First-principles data

Within HSE06, a (110)-oriented surface of In4La5Sr in P4/mmm (11.0-Å-thick slab) (remark: doubtful: it includes the strain energy of another functional's geometry) is found to have a surface formation energy of 0.73 J/m2.
Within PET-MAD-S 1.6 (machine-learned potential), Ga2PdRu in P4/mmm is found to have an arithmetic mean of the Voigt and Reuss shear moduli of 76.01 GPa, a Hill Young's modulus E_H of 199.4 GPa, a second-order elastic constant C11 of 271.0 GPa, a second-order elastic constant C12 of 151.2 GPa, a second-order elastic constant C13 of 113.3 GPa and a second-order elastic constant C33 of 292.3 GPa.
CdCs2HgLi2Se4 in C222 was studied in PET-OMAD-S (machine-learned potential), where its K_0 equals 23 GPa.
Within r2SCAN, GaPtV in Cmcm is found to have a unit-cell parameter a of 4.339 angstrom, a b-axis length of 7.596 angstrom and a c-axis lattice parameter of 5.380 angstrom.